Formula & Space group & System & Method & Softest optical mode frequency at q = 0 (negative if unstable) [cm-1] \\
\hline
trigonal Eu$_{2}$O$_{2}$Se & P$\bar{3}$m1, No. 164 & -1% strain applied along the [11$\bar{2}$0] axis & DFT (r2SCAN) & 98.19 \\
CrB-type tungsten monoboride & - & -1.2% strain applied along the [010] axis & HISS & 173.0 \\
monoclinic InGaBAlP$_{4}$ & Pm, No. 6 & -1.2% strain applied along the [001] axis & MACE-MPA-0 (machine-learned potential) & 68.05 \\
trigonal Sn$_{2}$TaS$_{3}$Te$_{3}$ & P3m1, No. 156 & - & r2SCAN+rVV10 & 15.68 \\